KMo3O9 (C2/m) | r2SCAN+U | largest atomic moment 0.27 μB | magnetisation 0.00 T | lead of parallel spins over the best other order -51 meV per magnetic atom
AuKMn2P2 (I4mm) | r2SCAN+rVV10 | largest atomic moment 3.80 μB | magnetisation 0.00 T | lead of parallel spins over the best other order -517 meV per magnetic atom
ZrMnAs (P-62m) | r²SCAN | largest atomic moment 3.34 μB | magnetisation 0.00 T | size of the spin polarisation at Fermi level 0.0 % | lead of parallel spins over the best other order -44 meV per magnetic atom
Be2Mn (Fd-3m) | r²SCAN | largest atomic moment 3.08 μB | magnetisation 0.00 T | size of the spin polarisation at Fermi level 0.0 % | lead of parallel spins over the best other order -206.2 meV per magnetic atom
CrRbSe4Sn (Pm) | r2SCAN+rVV10 | largest atomic moment 2.91 μB | magnetisation 0.00 T | lead of parallel spins over the best other order -22 meV per magnetic atom
MnCrTe2Cl (R3m) | r2SCAN+rVV10 (remark: the magnetic order is undecided) | largest atomic moment 4.38 μB | magnetisation 0.74 T | lead of parallel spins over the best other order 0.5 meV per magnetic atom
GdRbS2 (R-3m) | r2SCAN+rVV10 | largest atomic moment 6.97 μB | magnetisation 0.00 T | lead of parallel spins over the best other order -2 meV per magnetic atom
CoPtScZr (F-43m) | r²SCAN | largest atomic moment 1.68 μB | magnetisation 0.00 T | size of the spin polarisation at Fermi level 0.0 % | lead of parallel spins over the best other order -22 meV per magnetic atom